Simulation summary

crystal & space group & case & theory & remark & result \\
\hline
rutile SnO2 & P42/mnm & F-vacancy pair (F_O–V_Sn), charge -3, atom: Sn with 5 O at 1.93 to 2.11 Å and 1 F at 2.08 Å, 2.1 Å from the defect & PBEsol ΔSCF on r²SCAN geometries & such values missed their lab check, which had only other elements & Sn 3d binding energy shift with respect to the pristine bulk -0.96 eV \\
monoclinic HfO2 & P21/c & F on O's site next to Sn on Hf's site, charge -1, on the O site with 3 Hf at 2.04 to 2.14 Å, atom: Sn with 6 O at 2.12 to 2.66 Å and 1 F at 2.38 Å, part of the defect & HSE06 ΔSCF on r²SCAN geometries & such values missed their lab check, which had only other elements & ΔE_B(Sn 3d) relative to Sn_Hf (q = 0) -1.99 eV \\
alpha-quartz SiO2 & - & S-Sn pair (S_O–Sn_Si), charge 0, atom: Sn with 3 O at 1.92 to 1.94 Å and 1 S at 2.31 Å, part of the defect & PBEsol ΔSCF on r²SCAN geometries & such values missed their lab check, which had only other elements & ΔE_B(Sn 3d) relative to Sn_Si (q = 0) -0.33 eV \\